Simulation summary

Compound; Space group; System; Theory; Remark; Result; observed
Hf3TaN2; No. 164; -; r2SCAN, intrinsic part, bands filled at 300 K; -; "spin Hall conductivity (r2SCAN) -569 ħ/e S/cm; r²SCAN intrinsic SHC for a spin current polarized along its flow direction 34 ħ/e S/cm"; -
bismuthinite (Bi2S3); Pnma; -; HSE06 hybrid DFT; -; calculated energy gap 1.97 eV; band gap 1.3 eV (298 K)
Li2Zn2InGaP4; P3m1; -; HSE06 hybrid DFT; -; magnetic moment 0.00 μB/atom; -
Cs2MnZrTa2O6F6; No. 12; -; r2SCAN+U+rVV10; the magnetic order is undecided; magnetic moment 0.00 μB/atom; -
ordered Ga0.75Al0.25N; No. 31; temperature: 300, mass of: Al, mass: 69.7; Boltzmann equation in PET-MAD, on a structure that the potential relaxed and DFT didn't, with Al's mass set to 69.7; -; "wave-like tunneling fraction of κL at 300 K from the Boltzmann transport equation with a machine learning potential and one element's atomic mass altered 0.15 %; four-phonon scattering fraction for heat-carrying phonons at 300 K (BTE, MLIP, one element's mass changed) 5.6 %; mean free path Λ50 at which the normalized cumulative κ_lat reaches 0.5 (BTE with an ML potential, one element's mass modified, T = 300 K) 343.7 nm; lattice thermal conductivity along the a axis at 300 K from the Boltzmann transport equation using a machine learning interatomic potential, with the mass of one element altered 182.28 W/mK; lattice thermal conductivity along the b axis at 300 K from the Boltzmann transport equation using a machine-learning potential with the atomic mass of one element changed 188.57 W/mK; κ_lat,c (300 K, BTE, ML potential, mass substitution on one element) 191.67 W/mK"; -
NbIrSi; No. 216; -; HSE06 hybrid DFT; -; calculated energy gap 1.15 eV; -
LiTi2N3; Cmcm; (110) surface; r2SCAN meta-GGA; -; γ_surf 1.35 J/m2; -
TlCuVO4; No. 33; -; r2SCAN+U; -; cell volume per atom 16.0 Å3/atom; -
Mo2AsTe4; No. 164; -; HSE06 hybrid DFT; -; calculated energy gap 1.00 eV; -
Sr2PdO3; No. 71; -; r2SCAN meta-GGA; -; calculated Kane energy at the minimum direct band gap 0.00 eV; -
MgCu2; No. 194; -; r2SCAN meta-GGA; -; "median-to-maximum ratio of the plasma frequencies along the three principal axes 1; planar-surface αs 17 %; daylight transmittance at a film thickness of 10 nm 36 %; negative of the ratio of the real to the imaginary part of the permittivity at 800 nm 3.77; reflectance at 800 nm 92 %; polarised reflectance contrast ΔR at 800 nm 1 points"; -
(112) Pd5Au2O8 surface; No. 2; -; r2SCAN meta-GGA; -; work function φ 5.54 eV; -